Computed values

When Q-phase NaNbO3 is calculated with r2SCAN shifted to the HSE06 gap, the onset of direct absorption at 1 per μm is 4.43 eV, the computed onset above band gap is 0.59 eV, the onset of direct absorption at 10 per μm is 4.73 eV, the direct absorption at 589 nm is 0.00 per μm and the efficiency of an ideal solar cell 0.5 μm thick by direct absorption is 0.0 %. We ran r2SCAN+rVV10 shifted to the HSE06 gap on triclinic C12H12N2O6 [P-1] and found that its onset of direct absorption at 1 per μm is 4.31 eV, its computed onset above band gap is 0.49 eV, its onset of direct absorption at 10 per μm is 4.42 eV, its direct absorption at 589 nm is 0.00 per μm and its efficiency of an ideal solar cell 0.5 μm thick by direct absorption is 0.0 %.